r2SCAN ΔSCF on r2SCAN+rVV10 geometries predicts that a surface Ru atom (bonded to H, 6 Al and 4 Ru, and to C of the adsorbate; 0.1 Å above the adsorbate-free surface's top heavy atom) beside reacted AlMe2(OiPr) (split into C4H10AlO (on Al and Ru) and CH3 (on Ru)) on pristine RuAl (110) facet (coverage 1.00 per nm²) (remark: its lab check passed, but had no case like this; other products may be lower) has a core-level Ru 3d5/2 binding-energy shift (relative to the substrate's own line) of 0.13 eV, an initial-state part of the Ru 3d5/2 shift (relative to the substrate's own line) of 0.24 eV and a final-state (screening) part of the Ru 3d5/2 shift (relative to the substrate's own line) of -0.11 eV.